Computed values

Fr3KH4 (space group Cmmm); r²SCAN+rVV10 shifted to the HSE06 gap; refractive index at 589 nm (along a): 1.85; refractive index at 589 nm (along b): 1.84; refractive index at 589 nm (along c): 1.85
LaWN3 (space group Amm2); r²SCAN; energy of formation: -1.21 eV/atom
La3MoO7 (space group Cmcm); r²SCAN+U; mean Bader charge (La): 2.15 e; mean Bader charge (Mo): 2.67 e; mean Bader charge (O): -1.30 e
cubic Cs2GeVF6 (space group Fm-3m, No. 225); r²SCAN+U; net moment: 0.30 μB/atom
monoclinic FeP4O11 (space group P21/c, No. 14); r²SCAN+U; field gradient Vzz (Fe): 19.9 ×10²¹ V/m²; field gradient's asymmetry (Fe): 0.03
Sc3HfCu4 (space group R-3m); r²SCAN; wavelength (dip in reflectance): 460 nm; reflectance (dip in reflectance): 31 %
Cs2Li2CeO4 (space group C2/m); r²SCAN; quadrupole coupling size (Li): 0.188 MHz; highest NQR line (Li): 0.095 MHz; field gradient Vzz (Ce): 26.1 ×10²¹ V/m²; field gradient's asymmetry (Ce): 0.03
NbFeSn2 (space group I4mm); r²SCAN; resistivity times mean free path along worst axis: 71.4 ×10⁻¹⁶ Ω m²
tetragonal BaAgSF (space group P4/nmm, No. 129); GW (G0W0@r²SCAN); calculated least direct gap: 2.83 eV; quasiparticle weight at valence top: 0.77; quasiparticle weight at conduction bottom: 0.81; calculated band gap with spin-orbit coupling: 2.82 eV; calculated least direct gap with spin-orbit coupling: 2.82 eV
ZrMoAl (space group Imma); r²SCAN; quadrupole coupling size (Mo): 2.67 MHz; highest NQR line (Mo): 0.787 MHz; field gradient Vzz (Al): 3.28 ×10²¹ V/m²; field gradient's asymmetry (Al): 0.79; quadrupole coupling size (Al): 11.6 MHz; highest NQR line (Al): 3.19 MHz
rhombohedral In6Al7 (space group R-3m, No. 166); r²SCAN; permittivity at 633 nm (ε1): -52; permittivity at 633 nm (ε2): 14
tetragonal SrAgGa3 (space group I4mm, No. 107); r²SCAN; plasma frequency: 6.01 eV; rms Fermi velocity: 9.35 ×10⁵ m/s; resistivity times mean free path: 13.0 ×10⁻¹⁶ Ω m²; lowest plasma frequency: 5.36 eV; highest plasma frequency: 6.30 eV; resistivity times mean free path along best axis: 11.6 ×10⁻¹⁶ Ω m²